Computed values

1. uncovered, distorted (100) face of TaN in its cubic phase, surface Ta atom (bonded to H and 5 N; 0.5 Å below the adsorbate-free surface's top heavy atom) beside reacted EtCOOH (split into C3H5O2 (on Ta) and H (on Ta)), 0.65 nm⁻² coverage: r2SCAN+rVV10 (remark: the thin slab distorts; the surface is metastable, as it has a lower form; other products may be lower) length of the Ta–H bond 1.79 Å, minimum Ta–N bond length 2.11 Å, Ta-N bond length (max) 2.35 Å